Calculated properties

LAK on r2SCAN geometries predicts that tetragonal SnO₂ (P42/mnm) doped with 5.7×10²⁰ cm⁻³ S (1.04% of the O sites) (periodic charge-neutral dopants, lattice of the undoped crystal from r2SCAN, site point group m, no spin-orbit coupling) (remark: not checked against measurements; another form is close in energy, and other methods may prefer it) has a valence band edge shift due to doping (lowest split component) of -0.054 eV, a SW of the lowest VBM sublevel of 83 %, a doping-induced shift of the second-lowest VBM-derived level of 0.319 eV and a weight of the second-lowest split VBM level in the spectral function of 13 %.